Calculated properties

1. HgZn2S3 (space group Fdd2): r2SCAN Hg 5d electron count per atom (filled states) 10, VBM-referenced center of mass of the occupied Hg 5d partial DOS -6.30 eV, Zn 3d electron count per atom (filled states) 10, VBM-referenced center of mass of the occupied Zn 3d partial DOS -6.25 eV, S 3p electron count per atom (filled states) 5.2, VBM-referenced center of mass of the occupied S 3p partial DOS -2.66 eV
2. Mg2PdZn (space group Cmcm, no. 63): r2SCAN Pd 4d electron count per atom (filled states) 9.7, occupied Pd 4d band centre relative to EF -3.30 eV, Zn 3d electron count per atom (filled states) 10, occupied Zn 3d band centre relative to EF -7.50 eV
3. NaScGa2Cl6 (space group P2_1/c, no. 14): r2SCAN+rVV10 Sc 3d electron count per atom (filled states) 1.5, Ga 4s electron count per atom (filled states) 1.9, VBM-referenced center of mass of the occupied Ga 4s partial DOS -2.40 eV, Ga 4p electron count per atom (filled states) 0.8, Cl 3p electron count per atom (filled states) 5.5, VBM-referenced center of mass of the occupied Cl 3p partial DOS -2.51 eV
4. SrLaMg6 (space group Amm2, no. 38): r2SCAN La 5d electron count per atom (filled states) 3.3, occupied La 5d band centre relative to EF -1.08 eV, La 4f electron count per atom (filled states) 0.1, occupied La 4f band centre relative to EF -0.63 eV
5. Y2Cr4Ge3C3 (space group C2/c, no. 15): r2SCAN Y 4d electron count per atom (filled states) 2.1, Cr 3d electron count per atom (filled states) 5.0, occupied Cr 3d band centre relative to EF -2.55 eV, Ge 4s electron count per atom (filled states) 1.4, occupied Ge 4s band centre relative to EF -9.07 eV, Ge 4p electron count per atom (filled states) 2.9
6. Nb2TeSe8 (space group I422): r2SCAN+rVV10 Nb 4d electron count per atom (filled states) 4.1, Te 5s electron count per atom (filled states) 1.9, occupied Te 5s band centre relative to EF -10.87 eV, Te 5p electron count per atom (filled states) 4.1, occupied Te 5p band centre relative to EF -2.34 eV, Se 4p electron count per atom (filled states) 4.2
7. LaRhGe2 (space group Immm, no. 71): r2SCAN La 5d electron count per atom (filled states) 2.2, occupied La 5d band centre relative to EF -2.62 eV, La 4f electron count per atom (filled states) 0.2, occupied La 4f band centre relative to EF -1.74 eV, Rh 4d electron count per atom (filled states) 8.3, occupied Rh 4d band centre relative to EF -2.57 eV
8. La12InGa5 (space group Immm, no. 71): r2SCAN La 5d electron count per atom (filled states) 2.1, occupied La 5d band centre relative to EF -1.14 eV, La 4f electron count per atom (filled states) 0.1, occupied La 4f band centre relative to EF -0.74 eV, In 5s electron count per atom (filled states) 1.3, occupied In 5s band centre relative to EF -5.12 eV
9. Zn2P4O12·8H2O (space group P-1): r2SCAN O 2p electron count per atom (filled states) 5.1, VBM-referenced center of mass of the occupied O 2p partial DOS -3.14 eV
10. HgCdTe2 (space group R3m, no. 160): r2SCAN+rVV10 Hg 5d electron count per atom (filled states) 10, VBM-referenced center of mass of the occupied Hg 5d partial DOS -6.86 eV, Cd 4d electron count per atom (filled states) 10, VBM-referenced center of mass of the occupied Cd 4d partial DOS -8.56 eV, Te 5s electron count per atom (filled states) 1.9, VBM-referenced center of mass of the occupied Te 5s partial DOS -11.12 eV
11. Sr2Au2Al (space group C2/m): r2SCAN Au 5d electron count per atom (filled states) 9.8, occupied Au 5d band centre relative to EF -4.90 eV, Al 3p electron count per atom (filled states) 2.7, occupied Al 3p band centre relative to EF -2.64 eV
12. TlCeHgSe3 (space group Cmcm, no. 63): r2SCAN+rVV10 Hg 5d electron count per atom (filled states) 9.9, VBM-referenced center of mass of the occupied Hg 5d partial DOS -7.85 eV, Se 4p electron count per atom (filled states) 4.6, VBM-referenced center of mass of the occupied Se 4p partial DOS -2.79 eV
13. PuNi3-type ThFe3: r2SCAN Th 6d electron count per atom (filled states) 3.2, occupied Th 6d band centre relative to EF -2.62 eV, Th 5f electron count per atom (filled states) 0.6, occupied Th 5f band centre relative to EF -1.60 eV, Fe 3d electron count per atom (filled states) 6.7, occupied Fe 3d band centre relative to EF -2.57 eV
14. Sc2GaAl2 (space group P4/mbm, no. 127): r2SCAN Sc 3d electron count per atom (filled states) 1.9, occupied Sc 3d band centre relative to EF -1.48 eV, Ga 4s electron count per atom (filled states) 1.0, occupied Ga 4s band centre relative to EF -7.10 eV, Ga 4p electron count per atom (filled states) 2.6, occupied Ga 4p band centre relative to EF -3.03 eV
15. Ba2Au2Al6Ge3 (space group I4mm): r2SCAN Ge 4s electron count per atom (filled states) 1.4, occupied Ge 4s band centre relative to EF -8.39 eV, Ge 4p electron count per atom (filled states) 3.4, occupied Ge 4p band centre relative to EF -2.87 eV
16. RbKAgI3 (space group P2_1/m, no. 11): r2SCAN+rVV10 Rb 4p electron count per atom (filled states) 6.0, VBM-referenced center of mass of the occupied Rb 4p partial DOS -9.86 eV, K 3p electron count per atom (filled states) 6.0, VBM-referenced center of mass of the occupied K 3p partial DOS -12.48 eV, Ag 4d electron count per atom (filled states) 9.9, VBM-referenced center of mass of the occupied Ag 4d partial DOS -2.81 eV
17. Tl4PaU3S12 (space group Im-3m, no. 229): r2SCAN+rVV10 U 6d electron count per atom (filled states) 2.7, U 5f electron count per atom (filled states) 2.9, VBM-referenced center of mass of the occupied U 5f partial DOS -1.06 eV, S 3p electron count per atom (filled states) 4.4, VBM-referenced center of mass of the occupied S 3p partial DOS -2.05 eV
18. La3Ir2Ge4 (space group C2/m, no. 12): r2SCAN La 5d electron count per atom (filled states) 2.2, occupied La 5d band centre relative to EF -2.55 eV, La 4f electron count per atom (filled states) 0.2, occupied La 4f band centre relative to EF -1.76 eV, Ir 5d electron count per atom (filled states) 8.0, occupied Ir 5d band centre relative to EF -3.05 eV
19. YTaNi2Sn2 (space group Pmn21): r2SCAN Sn 5s electron count per atom (filled states) 1.3, VBM-referenced center of mass of the occupied Sn 5s partial DOS -7.71 eV, Sn 5p electron count per atom (filled states) 3.1, VBM-referenced center of mass of the occupied Sn 5p partial DOS -2.57 eV
20. Ni8Sn2Ge (space group Immm, no. 71): r2SCAN Ge 4s electron count per atom (filled states) 1.5, occupied Ge 4s band centre relative to EF -9.89 eV, Ge 4p electron count per atom (filled states) 3.2, occupied Ge 4p band centre relative to EF -4.39 eV
21. Zr2Ti3Ir (space group P63/mmc): r2SCAN Zr 4d electron count per atom (filled states) 3.2, occupied Zr 4d band centre relative to EF -1.22 eV, Ti 3d electron count per atom (filled states) 2.9, occupied Ti 3d band centre relative to EF -1.36 eV, Ir 5d electron count per atom (filled states) 8.0, occupied Ir 5d band centre relative to EF -3.43 eV
22. Pd5IrTe12 (space group C2/m, no. 12): r2SCAN+rVV10 Te 5p electron count per atom (filled states) 4.1, occupied Te 5p band centre relative to EF -3.31 eV
23. CsCeTeS (space group P-6m2, no. 187): r2SCAN+rVV10 Cs 5p electron count per atom (filled states) 6.0, VBM-referenced center of mass of the occupied Cs 5p partial DOS -9.43 eV, Ce 5d electron count per atom (filled states) 1.7, Ce 4f electron count per atom (filled states) 1.2, VBM-referenced center of mass of the occupied Ce 4f partial DOS -0.19 eV, Te 5s electron count per atom (filled states) 1.7
24. MnSn3Se4 (space group Cmmm, no. 65): r2SCAN+rVV10 Mn 3d electron count per atom (filled states) 5.3, occupied Mn 3d band centre relative to EF -4.24 eV, Sn 5s electron count per atom (filled states) 1.9, occupied Sn 5s band centre relative to EF -6.63 eV, Sn 5p electron count per atom (filled states) 1.7, Se 4p electron count per atom (filled states) 4.6